With PET-OMAD-S (machine-learned potential), we obtain for tetragonal Rb2K2Mg4Bi3Sb in No. 107 a formation energy of -0.52 eV/atom.
Calculations on rhombohedral Zr3TaC2N2 in No. 166 with HSE (remark: doubtful: it includes the strain energy of another functional's geometry) yield a formation energy of -1.41 eV/atom.
With SevenNet-l3i5 (machine-learned potential), we obtain for IrNiSi4 in R-3m a formation energy of -0.43 eV/atom.
With r²SCAN, we obtain for monoclinic CdHgZn2Sn4Sb8 in No. 5 a formation energy of -0.04 eV/atom.
With GGA-PBEsol, we obtain for Ge3Si5 in I-42m a formation energy of 0.01 eV/atom.
Calculations on rhombohedral MgZn3V2O8 in No. 166 with r²SCAN yield a formation energy of -2.23 eV/atom.
Calculations on tetragonal LaRhPdIn2 in No. 129 with OFR2 (remark: doubtful: it includes the strain energy of another functional's geometry) yield a formation energy of -0.65 eV/atom.
With HSE, we obtain for Nb3Ga2C in P4132 (remark: doubtful: it includes the strain energy of another functional's geometry) a formation energy of -0.58 eV/atom.
Calculations on monoclinic Rh3Sn4 in No. 12 with GGA-PBEsol yield a formation energy of -0.45 eV/atom.
Calculations on tetragonal Pt4PdNi5 in No. 123 with r²SCAN yield a formation energy of -0.10 eV/atom.
With MACE-MPA-0 (machine-learned potential), we obtain for cubic Na3LiTi4Ir4Sn4 in No. 215 a formation energy of -0.35 eV/atom.
Calculations on monoclinic Cs3K3H4F2 in No. 5 with r²SCAN yield a formation energy of -1.12 eV/atom.